First-principles data

Within GGA-PBE, CsCl-type TaMo is found to have a density of states within about 0.4 eV of the Fermi energy of 0.677 states/eV per atom, a direction-averaged ωp of 8.158 eV and a direction-averaged resistivity scaling figure of merit (ρ0λ) of 6.666 10⁻¹⁶ Ω m².